{"formula": "ordered In₀.₅Al₁.₅O₃", "sg": "C2/c", "xc": "HSE06", "magnetic moment [Bohr magnetons per atom]": 0.00}
{"formula": "CoV₂O₅", "sg": "C2/c", "xc": "r2SCAN+U", "magnetic moment [Bohr magnetons per atom]": 0.62}
{"formula": "K₂Ba₂Fe₃Ru₅As₄P₄", "sg": "P1", "xc": "r²SCAN", "magnetic moment [Bohr magnetons per atom]": 0.10}
{"formula": "KAl₂SbO₆", "sg": "C2/m", "xc": "r²SCAN", "magnetic moment [Bohr magnetons per atom]": 0.00}
{"formula": "KSmAg₆Sc₃NbO₁₂", "sg": "P312", "xc": "r²SCAN", "remark": "4f moments left out", "magnetic moment [Bohr magnetons per atom]": 0.00}
{"formula": "Cu3VS3", "sg": "R-3", "xc": "r2SCAN+rVV10", "magnetic moment [Bohr magnetons per atom]": 0.29}
{"formula": "GdBrCl", "sg": "P6₃mc", "xc": "r2SCAN+rVV10", "magnetic moment [Bohr magnetons per atom]": 0.00}
{"formula": "RbNaLiMn₃P₃", "sg": "P4mm", "xc": "r2SCAN+rVV10", "magnetic moment [Bohr magnetons per atom]": 0.00}